Calculated properties

r²SCAN gives FeNiPt2(212) surface [P4/mmm] a surface energy of 2.1 J m⁻².